DFT results

With B2GP-PLYP-D3(BJ)//ωB97X-D3(BJ), we obtain for the gas-phase dissociative ionization e⁻ + ZrCl2(OiPr) → ZrCl2 + OiPr⁺ (rearranged) + 2 e⁻ (remark: not checked against measurements) a thermochemical onset at 0 K of 11.07 eV. Calculations on W(CO)2⁻ formation through loss of neutral NO in DEA to gaseous W(CO)2(NO) with CCSD(T)//ωB97X-D3(BJ) (remark: not checked against measurements; some of this molecule's thresholds have a large triples correction) yield a thermochemical onset at 0 K of 1.50 eV. Calculations on the gas-phase dissociative electron attachment e⁻ + GaMe2Et → GaMe2⁻ + C2H5 with CCSD(T)//ωB97X-D3(BJ) (remark: not checked against measurements) yield a thermochemical onset at 0 K of 2.03 eV. With PBE0-D3(BJ)//ωB97X-D3(BJ), we obtain for the gas-phase dissociative electron attachment e⁻ + Ti(CF3)(OMe)3 → Ti(CF3)(OMe)2 + OCH3⁻ (remark: not checked against measurements) a thermochemical onset at 0 K of 2.64 eV. Calculations on the gas-phase dissociative electron attachment e⁻ + HfMeCl2 → HfMeCl⁻ + Cl with r2SCAN-D4//ωB97X-D3(BJ) (remark: not checked against measurements) yield a thermochemical onset at 0 K of 4.70 eV. Calculations on the gas-phase ion-pair formation e⁻ + In(tBu)2 → In(tBu)⁻ + tBu⁺ + e⁻ with ωB97M-V//ωB97X-D3(BJ) (remark: not checked against measurements) yield a thermochemical onset at 0 K of 7.07 eV. Calculations on the reaction Ru(CO)3(py)(g) + e⁻ → Ru(CO)3⁻(g) + C5H5N(g) (py: pyridine) with r2SCAN-D4//ωB97X-D3(BJ) (remark: not checked against measurements) yield a thermochemical onset at 0 K of -0.29 eV. With r2SCAN-D4//ωB97X-D3(BJ), we obtain for the gas-phase dissociative ionization e⁻ + BH3(NH3) → BH3⁺ + NH3 + 2 e⁻ (remark: not checked against measurements) a thermochemical onset at 0 K of 12.94 eV. With ωB97M-V//ωB97X-D3(BJ), we obtain for the reaction P(SiH3)3(g) + e⁻ → P(SiH3)2⁻(g) + SiH3⁺(g) + e⁻ (remark: not checked against measurements) a thermochemical onset at 0 K of 8.82 eV. With CCSD(T)//ωB97X-D3(BJ), we obtain for the process e⁻ + Ni(NH3) → Ni⁻ + NH3 (DEA, gas phase) (remark: not checked against measurements; a ground state's spin is unsure) a thermochemical onset at 0 K of -0.38 eV. Calculations on the gas-phase ion-pair formation e⁻ + Zr(NEtMe)3 → Zr(NEtMe)2⁺ (rearranged) + NEtMe⁻ + e⁻ with PBE0-D3(BJ)//ωB97X-D3(BJ) (remark: not checked against measurements) yield a thermochemical onset at 0 K of 8.24 eV. Calculations on the gas-phase dissociative ionization e⁻ + AlCl2(NMe3) → AlCl(NMe3) + Cl⁺ + 2 e⁻ with B2GP-PLYP-D3(BJ)//ωB97X-D3(BJ) (remark: not checked against measurements) yield a thermochemical onset at 0 K of 16.67 eV. Calculations on the gas-phase ion-pair formation e⁻ + SiMe3(NHSiMe3) → SiMe2(NHSiMe3)⁺ + CH3⁻ + e⁻ with ωB97M-V//ωB97X-D3(BJ) (remark: not checked against measurements) yield a thermochemical onset at 0 K of 9.25 eV. Calculations on the gas-phase dissociative ionization e⁻ + Mo(cod)(CO) → Mo(cod) + CO⁺ + 2 e⁻ (cod: 1,5-cyclooctadiene) with B2GP-PLYP-D3(BJ)//ωB97X-D3(BJ) (remark: not checked against measurements) yield a thermochemical onset at 0 K of 15.83 eV. Calculations on the gas-phase dissociative ionization e⁻ + GaMe2(NSi2H6) → GaMe2 + NSi2H6⁺ (rearranged) + 2 e⁻ with B2GP-PLYP-D3(BJ)//ωB97X-D3(BJ) (remark: not checked against measurements) yield a thermochemical onset at 0 K of 10.12 eV. With r2SCAN-D4//ωB97X-D3(BJ), we obtain for the gas-phase dissociative electron attachment e⁻ + WF5(NH2) → WF5⁻ + NH2 (remark: not checked against measurements) a thermochemical onset at 0 K of 1.41 eV.